Mo3CP in Cmcm
functional: DFT (r2SCAN)
mass per unit volume: 8.60 g cm⁻³
energy relative to competing phases: 111 meV per atom
cohesive energy of the solid: 5.82 eV atom⁻¹
density of states at the Fermi energy: 0.65 per eV per atom

Ti2Pd4Zn in I4/mmm
functional: DFT (r2SCAN)
mass per unit volume: 9.28 g cm⁻³
energy relative to competing phases: 7 meV per atom
cohesive energy of the solid: 4.52 eV atom⁻¹
density of states at the Fermi energy: 0.50 per eV per atom

Ti5Hg4 in I4/mmm
functional: DFT (r2SCAN)
mass per unit volume: 10.33 g cm⁻³
cohesive energy of the solid: 2.89 eV atom⁻¹
density of states at the Fermi energy: 0.83 per eV per atom

monoclinic Fe3MnPd5 in C2, monoclinic
functional: DFT (r2SCAN)
mass per unit volume: 9.85 g cm⁻³
energy relative to competing phases: 85 meV per atom
cohesive energy of the solid: 4.34 eV atom⁻¹
density of states at the Fermi energy: 0.68 per eV per atom

OsAsP in Pmn21
functional: DFT (r2SCAN)
mass per unit volume: 10.31 g cm⁻³
energy relative to competing phases: 3 meV per atom
cohesive energy of the solid: 5.21 eV atom⁻¹

Co2Pt7 in P-31m
functional: DFT (r2SCAN)
mass per unit volume: 18.76 g cm⁻³
energy relative to competing phases: 17 meV per atom
cohesive energy of the solid: 5.57 eV atom⁻¹
density of states at the Fermi energy: 0.77 per eV per atom

TiWTe4 in P21/m
functional: r2SCAN+rVV10
mass per unit volume: 7.53 g cm⁻³
cohesive energy of the solid: 4.30 eV atom⁻¹
density of states at the Fermi energy: 0.303 per eV per atom

monoclinic CuNaNb2S4 in P21/m, monoclinic
functional: DFT (r2SCAN)
mass per unit volume: 4.64 g cm⁻³
cohesive energy of the solid: 4.88 eV atom⁻¹

monoclinic BiO4Sc in P2/c, monoclinic
functional: r2SCAN+rVV10
mass per unit volume: 7.03 g cm⁻³
energy relative to competing phases: 20 meV per atom
cohesive energy of the solid: 5.20 eV atom⁻¹

RbGaH3 in P-1
functional: DFT (r2SCAN)
mass per unit volume: 2.91 g cm⁻³
energy relative to competing phases: 11 meV per atom
cohesive energy of the solid: 2.39 eV atom⁻¹

hexagonal IrTe2Zr6 in P-62m, hexagonal
functional: DFT (r2SCAN)
mass per unit volume: 8.42 g cm⁻³
energy relative to competing phases: -33 meV per atom
cohesive energy of the solid: 5.87 eV atom⁻¹
density of states at the Fermi energy: 0.56 per eV per atom

monoclinic In2O7W2 in P21/c, monoclinic
functional: DFT (r2SCAN)
mass per unit volume: 6.96 g cm⁻³
energy relative to competing phases: 67 meV per atom
cohesive energy of the solid: 5.62 eV atom⁻¹

Ta3Ru8Al6Si in Cmmm
functional: DFT (r2SCAN)
mass per unit volume: 10.03 g cm⁻³
energy relative to competing phases: 53 meV per atom
density of states at the Fermi energy: 0.43 per eV per atom

orthorhombic Ba3O10RuSn2Sr in Cmmm, orthorhombic
functional: DFT (r2SCAN)
mass per unit volume: 6.77 g cm⁻³
energy relative to competing phases: 31 meV per atom
cohesive energy of the solid: 5.27 eV atom⁻¹
density of states at the Fermi energy: 0.13 per eV per atom

cubic KBF4 (potassium tetrafluoroborate) in Ia-3d, cubic
functional: DFT (r2SCAN)
mass per unit volume: 2.26 g cm⁻³
energy relative to competing phases: 64 meV per atom
cohesive energy of the solid: 4.95 eV atom⁻¹
measured: KBF4 (orthorhombic, Pnma): density = 2.498 g/cm³ (293 K)

orthorhombic Ir12K5Pa4Si12 in Cmmm, orthorhombic
functional: r2SCAN+rVV10
mass per unit volume: 8.16 g cm⁻³
energy relative to competing phases: 53 meV per atom
cohesive energy of the solid: 6.26 eV atom⁻¹
density of states at the Fermi energy: 0.52 per eV per atom

Na2Pb2TeSe2 in R3m
functional: r2SCAN+rVV10
mass per unit volume: 6.05 g cm⁻³
energy relative to competing phases: 55 meV per atom
cohesive energy of the solid: 3.15 eV atom⁻¹

tetragonal N2RbV in I-42d, tetragonal
functional: r2SCAN+rVV10
mass per unit volume: 4.07 g cm⁻³
energy relative to competing phases: -176 meV per atom
cohesive energy of the solid: 4.83 eV atom⁻¹

monoclinic As3Rh4Sb in Pm, monoclinic
functional: r2SCAN+rVV10
mass per unit volume: 9.68 g cm⁻³
energy relative to competing phases: 33 meV per atom
cohesive energy of the solid: 4.91 eV atom⁻¹
density of states at the Fermi energy: 0.43 per eV per atom

monoclinic Be3Mg2Te5 in P21, monoclinic
functional: r2SCAN+rVV10
mass per unit volume: 4.49 g cm⁻³
energy relative to competing phases: 43 meV per atom
cohesive energy of the solid: 3.43 eV atom⁻¹

cubic IrSbZr in F-43m, cubic
functional: DFT (r2SCAN)
mass per unit volume: 10.61 g cm⁻³
cohesive energy of the solid: 6.23 eV atom⁻¹

Hg6GeS8 in P-42m
functional: r2SCAN+rVV10
mass per unit volume: 6.76 g cm⁻³
energy relative to competing phases: 34 meV per atom
cohesive energy of the solid: 2.45 eV atom⁻¹

tetragonal KPd4Pt4Si8 in P4, tetragonal
functional: DFT (r2SCAN)
mass per unit volume: 7.69 g cm⁻³
energy relative to competing phases: 63 meV per atom
cohesive energy of the solid: 5.12 eV atom⁻¹
density of states at the Fermi energy: 0.20 per eV per atom

Mg16PdTi15O48 in R3
functional: DFT (r2SCAN)
mass per unit volume: 4.03 g cm⁻³
energy relative to competing phases: 27 meV per atom
cohesive energy of the solid: 6.08 eV atom⁻¹

trigonal Sb2Sn in P-3m1, trigonal
functional: r2SCAN+rVV10
mass per unit volume: 6.80 g cm⁻³
energy relative to competing phases: 14 meV per atom
cohesive energy of the solid: 3.01 eV atom⁻¹
density of states at the Fermi energy: 0.23 per eV per atom

tetragonal Ga2Mg3Pd6Sb in I4/mmm, tetragonal
functional: DFT-PBEsol
mass per unit volume: 8.43 g cm⁻³
density of states at the Fermi energy: 0.41 per eV per atom

tetragonal As3CsIn2Zn in P42/mmc, tetragonal
functional: r2SCAN+rVV10
mass per unit volume: 5.41 g cm⁻³
energy relative to competing phases: -15 meV per atom
cohesive energy of the solid: 2.89 eV atom⁻¹

triclinic Ca3N4 in P-1, triclinic
functional: DFT (r2SCAN)
mass per unit volume: 2.70 g cm⁻³
energy relative to competing phases: -2 meV per atom
cohesive energy of the solid: 4.40 eV atom⁻¹

orthorhombic Al39Ti19Zr2 in Pmm2, orthorhombic
functional: DFT (r2SCAN)
mass per unit volume: 3.71 g cm⁻³
energy relative to competing phases: 19 meV per atom
cohesive energy of the solid: 4.47 eV atom⁻¹
density of states at the Fermi energy: 0.36 per eV per atom

orthorhombic CdPd2Te6 in Pbca, orthorhombic
functional: r2SCAN+rVV10
mass per unit volume: 7.60 g cm⁻³
energy relative to competing phases: 80 meV per atom
cohesive energy of the solid: 3.07 eV atom⁻¹
density of states at the Fermi energy: 0.48 per eV per atom

monoclinic Co2CuHO4 in P21/m, monoclinic, spin-unpolarized
functional: r2SCAN+U
mass per unit volume: 5.81 g cm⁻³

Sc3BiAs in P4/nmm
functional: DFT (r2SCAN)
mass per unit volume: 6.04 g cm⁻³
energy relative to competing phases: 53 meV per atom
cohesive energy of the solid: 4.44 eV atom⁻¹
density of states at the Fermi energy: 0.38 per eV per atom